## Sc3BSn [Pm-3m]
DFT-PBEsol results
formation energy per atom: -0.64 eV per atom